A film with its surfaces parallel to the (11-20) planes of In3Te2 (slab thickness of about 9 Å) was studied in vdW-DF3-opt2, where its D(E) averaged from about 0.2 eV below to about 0.2 eV above E_F equals 0.389 states/eV per atom.